r2SCAN+rVV10 on rescaled rev-vdW-DF2 geometries predicts that Nb in place of one Si atom in the top plane of the Ni/Si-terminated NiSi(010) surface (axes b < a < c) (remark: the same calculation in rev-vdW-DF2 missed its lab check on pure metals) has a ΔE_sub (Nb from Nb(s), Si to Si(s)) of 1.12 eV and a segregation energy E_seg with respect to the same type of site at a depth of 5.0 Å (negative if this site is favoured) of -0.86 eV. r2SCAN-D4/SMD//B3LYP-D4 with no outer waters gives the aqueous conversion of [BiBr(H2O)7]²⁺ (dodecahedral, singlet) to [BiBr(H2O)6]²⁺ (pentagonal bipyramidal, singlet) (any H2O consumed or released counted as liquid water) (remark: not checked against measurements) a standard Gibbs energy difference (products − reactants) at 25 °C of 8.9 kJ/mol. LAK ΔSCF on r2SCAN geometries gives a Zn atom (neighbours O at 1.85, 1.86 and 1.92 Å; nearest metal Ga at 3.00 Å; 3.15 Å from the defect) at interstitial H (charge +1; as a hydroxyl; nearest metals Ga at 2.5 Å, In at 2.7 Å, In at 3.0 Å, Zn at 3.0 Å and Ga at 3.1 Å) in non-crystalline In–Ga–Zn oxide with [In]:[Ga]:[Zn] = 1:2:1 (remark: not checked against measurements; a learned potential made the glass; without the cell's charged background, about 0.2 eV higher per unit of positive charge) a XPS chemical shift ΔE_b of the Zn 2p level relative to its mean in the defect-free film of 0.44 eV. RPBE//r2SCAN+rVV10 predicts that the etch step *TiCl2 + HCl(g) → *TiCl2-Cl + H (on 1 O), where Cl is shared with Ti (HCl splitting its H-Cl bond) on chlorine-terminated rutile TiO₂ (110) facet with 2.6 bridging and 2.6 singly coordinated Cl per nm² (initial bonds (Å) of one Ti at the site: O 1.83, O 1.84, O 1.96, O 2.01, Cl 2.47, Cl 2.50, cell area (nm²): 1.15) (remark: not checked against measurements; a higher saddle may lie on the way; includes the strain of a crowded layer; other bonds change too; sensitive to the slab's thickness; the product isn't quite the equation's; the saddle covers only a later part of the step; the saddle covers only part of the step) has an E_a,rev of 0.64 eV.